Simulation summary

RPBE-D3(0) on r2SCAN+rVV10 geometries run on one Ne atom on free-standing graphene with a divacancy whose 4 rim atoms are replaced by O (remark: r2SCAN+rVV10 missed its lab check on the few such cases measured; partly strain, at r2SCAN+rVV10's lattice constant) finished: relative energy of the membrane-crossing TS (free gas + sheet = 0) = 2.92 eV, Ea for membrane permeation (from the physisorbed state) = 2.96 eV
PBEsol run on m-phase HfO₂ (P21/c) containing indium at 6.25% and tantalum at 6.25% of all cations, fully relaxed, single Hf₂₈In₂Ta₂O₆₄ SQS finished: tr(ε^S)/3 (static, relative) = 18.8, smallest principal value of εr^S (static) = 15.4, middle principal static relative permittivity at fixed strain = 19.6, largest eigenvalue of the static dielectric tensor at fixed strain = 21.5
r2SCAN-D4//ωB97X-D3(BJ) run on the gas-phase ion-pair formation e⁻ + Ru(allyl)I(CO)3 → RuI(CO)3⁻ + allyl⁺ + e⁻ (remark: not checked against measurements) finished: 0 K thermochemical threshold energy = 7.68 eV
B3LYP-D4/C-PCM with no outer waters run on [MoO₃(C₂H₃O₂)₂(H₂O)]²⁻ dissolved in water, distorted octahedral, singlet, ligand bound by 2 carboxyl O; ligand, in any protonation state: acetate finished: harmonic wavenumber of the highest-frequency mode = 3160 cm-1
r2SCAN run on Si in Fd-3m, interstitial Cr at the Frank partial of interstitial type, Burgers vector 1/3⟨111⟩, line along ⟨110⟩, fault plane (111), core structure: 5/7 ring, with every atom fourfold, one defect per 15.4 Å of line (remark: not checked against measurements) finished: bulk defect level (+1/0) above Ev = 0.71 eV
HSE06+rVV10 on r2SCAN+rVV10 geometries run on one Ni atom on free-standing monolayer h-BN with a single B vacancy, at 6% biaxial tension, where it lands, in a periodic sheet of 71 atoms finished: HOMO energy referenced to vacuum at the atom-bearing face = -6.64 eV, lowest unoccupied level relative to vacuum on the atom side = -5.04 eV
LDA on r2SCAN+rVV10 geometries run on a free-standing (010) film of 4 cation layers cut from non-polar orthorhombic (Pbcn) HfO2, indexed on a 4.9 × 5.7 × 5.2 Å cell, bare (remark: not checked against measurements) finished: surface formation energy (mean of both faces) = 1.62 J m⁻², relative energy with the bulk monoclinic (P21/c) phase set to zero = 829.1 meV per cation, bulk energy difference ΔE, parent phase minus monoclinic (P21/c) phase = 184.9 meV per cation, magnitude of the vacuum potential step across the slab = 0.00 eV
r2SCAN+rVV10 run on bare iridium(111), reaction aniline → C6H6N* + H* (by C-H scission), in-plane cell area 1.02 nm² finished: dTS(C–H) of the bond cleaved in the reaction = 1.55 Å, lower bound on the imaginary frequency along the reaction coordinate at the transition state = 896 cm-1
B2GP-PLYP-D3(BJ)//ωB97X-D3(BJ) run on gas-phase dissociative electron attachment e⁻ + Ta(NtBu)Cl3 → Ta(NtBu)Cl2 + Cl⁻ (remark: not checked against measurements) finished: 0 K thermochemical threshold energy = 1.50 eV
collision-limit rate theory on PBE0-D3(BJ)//ωB97X-D3(BJ) run on gas-phase ligand exchange between TiI₄ and AlCl₃ to form TiClI₃ and AlCl₂I (remark: not checked against measurements; no saddle was found, and the real rate may be far lower) finished: upper-bound log₁₀[k∞(100 °C)/(cm³ molec⁻¹ s⁻¹)] = -9.7, upper-bound log₁₀[k∞(200 °C)/(cm³ molec⁻¹ s⁻¹)] = -9.6, upper-bound log₁₀[k∞(300 °C)/(cm³ molec⁻¹ s⁻¹)] = -9.6, upper-bound log₁₀[k∞(400 °C)/(cm³ molec⁻¹ s⁻¹)] = -9.6
RPBE//rev-vdW-DF2 run on CH₂CH(C)O adsorbate on Rh(211) (remark: the same calculation in rev-vdW-DF2 missed its lab check) finished: formation energy referenced to gas-phase CH₄, H₂O and H₂ = 4.57 eV
r2SCAN run on alpha-quartz SiO₂, Va_O–C_Si, q = -2 (remark: such values missed their lab check) finished: initial-state O 1s core-level binding energy shift relative to the pristine crystal for an atom 1.4 Å from the defect center = -1.95 eV, initial-state O 1s core-level binding energy shift relative to the pristine crystal for an atom 1.8 Å from the defect center = -2.04 eV, initial-state O 1s core-level binding energy shift relative to the pristine crystal for an atom 2.6 Å from the defect center = -5.00 eV, initial-state O 1s core-level binding energy shift relative to the pristine crystal for an atom 2.8 Å from the defect center = -1.85 eV, initial-state O 1s core-level binding energy shift relative to the pristine crystal for an atom 3.0 Å from the defect center = -2.08 eV, initial-state O 1s core-level binding energy shift relative to the pristine crystal for an atom 3.1 Å from the defect center = -2.21 eV